Simulation summary

| Crystal | Symmetry | Functional | Smallest vertical gap relative to the band gap E_g, both from DD-r2SCANH [eV] |
|---|---|---|---|
| tetragonal Th2YSiN5 | P4/ncc, No. 130 | DD-r²SCANH with spin-orbit coupling | 0.00 |
| monoclinic Cu3KS2 | C2/m, No. 12 | DD-r²SCANH with spin-orbit coupling | 0.08 |